Computed values

We ran SG4 on In substituting for Zn (4-fold site) in Ba2MgZn3Si4 [P-4m2] (1 in 12) and found that its density of states within about 0.4 eV of the Fermi level is 0.243 states/eV per atom.
We ran r2SCAN+rVV10 on a neutral V_{Pd} center (next to 3 Au, 2 Fe and 7 Pd) in FePd3Au [C2/c, #15] (30-atom cell) and found that its density of states within about 0.4 eV of the Fermi level is 0.630 states/eV per atom, its spin polarisation near the Fermi level is -47.96 %, its net spin moment of the cell is 24.3 μB and its largest spin moment on one atom is 3.564 μB.
When Ba2Ru3O10 [P-1, #2] is calculated with r2SCAN meta-GGA, the density of states within about 0.4 eV of the Fermi level is 0.569 states/eV per atom.
We ran HSE06 hybrid DFT on a Se_{N} center in δ′-Ti2N (1 in 10) and found that its density of states within about 0.4 eV of the Fermi level is 0.338 states/eV per atom.